According to r2SCAN+U, Ni2Pr3BaO8 (Amm2) (remark: 4f moments left out; the magnetic order is undecided) has a maximum local magnetic moment of 1.53 μB, a magnetisation μ0M of 0.19 T and a lowest energy among non-FM spin configurations, referenced to FM of 0.0 meV per magnetic atom.